| Formula | Space group | System | Functional | Remark | Result |
|---|---|---|---|---|---|
| Ni2InSb | Pmn21 | (100) face, 7.6 Å thin film | DFT-PBE | - | DOS within ~0.2 eV of EF 0.490 states/eV per atom |
| Pd2GeSi | P21 | - | PW91 | - | DOS within ~0.2 eV of EF 0.295 states/eV per atom |
| HfZrTiN3 | P3m1 | (11-20) face, 9.4 Å thin film | DFT-PBEsol | - | DOS within ~0.2 eV of EF 0.357 states/eV per atom |
| ScTaB2 | Pmn21 | (100) surface, 6.3 Å film | DFT-PBEsol | - | DOS within ~0.2 eV of EF 0.417 states/eV per atom |
| VTaTe4 | P2/m | 2D form, layer count 2 | LDA (VWN) | - | DOS within ~0.2 eV of EF 0.696 states/eV per atom; spin polarisation near the Fermi level -1.52 %; largest single-site spin moment (m_max) 0.802 μB |
| TiNbO4 | I-4m2 | (100) surface, 7.8 Å film | DFT-PBE | - | DOS within ~0.2 eV of EF 0.188 states/eV per atom |
| VMoN2 | P-6m2 | (11-20) face, 6.9 Å thin film | DFT-PBEsol | - | DOS within ~0.2 eV of EF 0.561 states/eV per atom |
| 3R-NbSe2 | - | 2D form, layer count 3 | MS2 | - | DOS within ~0.2 eV of EF 0.846 states/eV per atom |
| NbCd3 | Pm-3m | - | DFT-PBEsol | - | DOS within ~0.2 eV of EF 0.416 states/eV per atom; average band velocity magnitude at EF 4.822 10⁵ m/s |
| Ba2N | R-3m | (11-20) surface, 9.8 Å film | DFT (LDA) | - | DOS within ~0.2 eV of EF 0.404 states/eV per atom |
| sudburyite (PdSb) | P63/mmc | (11-20) surface, 4.1 Å film | DFT-PBEsol | doubtful | DOS within ~0.2 eV of EF 0.472 states/eV per atom |
| W3MoSi8 | Immm | (010) surface, 7.9 Å film | DFT-PBE | - | DOS within ~0.2 eV of EF 0.551 states/eV per atom |
| HfTaNbC3 | P3m1 | (11-20) face, 4.8 Å thin film | DFT (r2SCAN) | - | DOS within ~0.2 eV of EF 0.507 states/eV per atom |
| Nb4TiN5 | I4/mmm | (110) surface, 6.6 Å film | DFT (r2SCAN) | - | DOS within ~0.2 eV of EF 0.572 states/eV per atom |
| omega-Hf | - | - | MS2 | - | DOS within ~0.2 eV of EF 0.739 states/eV per atom; average band velocity magnitude at EF 3.818 10⁵ m/s |
| MoGeC2 | P3m1 | - | DFT (r2SCAN) | - | DOS within ~0.2 eV of EF 0.412 states/eV per atom |
| rock-salt ScN | - | - | DFT (LDA) | - | DOS within ~0.2 eV of EF 0.031 states/eV per atom |
| IrPd3 | P-3m1 | - | DFT-PBEsol | - | DOS within ~0.2 eV of EF 1.634 states/eV per atom; average band velocity magnitude at EF 2.532 10⁵ m/s |
| HfZrN2 | P4/mmm | (110) surface, 11.3 Å film | DFT-PBEsol | - | DOS within ~0.2 eV of EF 0.314 states/eV per atom |
| Ag | Fm-3m | (001) surface, 12.0 Å film | DFT-PBE | - | DOS within ~0.2 eV of EF 0.252 states/eV per atom |
| fcc Ni | - | (111) face, 4.1 Å thin film | LDA (VWN) | - | DOS within ~0.2 eV of EF 2.102 states/eV per atom; spin polarisation near the Fermi level -82.30 %; largest single-site spin moment (m_max) 0.729 μB |
| CoPdSi2 | P21 | (100) face, 13.8 Å thin film | DFT-PBE | - | DOS within ~0.2 eV of EF 0.478 states/eV per atom |
| As | Cmce | 2D form, layer count 3 | DFT (r2SCAN) | - | DOS within ~0.2 eV of EF 0.042 states/eV per atom |
| AuAgAl | R3m | - | DFT (LDA) | - | DOS within ~0.2 eV of EF 0.254 states/eV per atom; average band velocity magnitude at EF 10.47 10⁵ m/s |